First-principles data

[r2SCAN+rVV10+SOC] cubic FrCsAgScCl₆ in F4̄3m: hole mass (harmonic mean over directions) = 0.961 m_e
[N12] tetragonal CuTlI₄ in I4̄ (remark: doubtful: it relaxed to a cell whose proportions differ from the given one's by over 8%): hole mass (harmonic mean over directions) = 1.204 m_e
[LDA] tetragonal Rb₂ZnGeSe₄ in I4̄2m: hole mass (harmonic mean over directions) = 0.534 m_e
[PBEsol+D3(BJ)] hexagonal CaSn₃O₄ in P6̄2c: hole mass (harmonic mean over directions) = 1.822 m_e
[r2SCAN] KAcSeTe in R3m: hole mass (harmonic mean over directions) = 0.622 m_e
[M11-L] tetragonal MgB₂S₄ in I4/m: hole mass (harmonic mean over directions) = 0.734 m_e
[PBEsol] monoclinic MgZn₂Hg₃Se₄Te₂ in Cm (remark: doubtful: the gap is so narrow that the bands may be inverted): hole mass (harmonic mean over directions) = 0.080 m_e
[r2SCAN] RbInBr3 in Imm2 (remark: doubtful): hole mass (harmonic mean over directions) = 1.627 m_e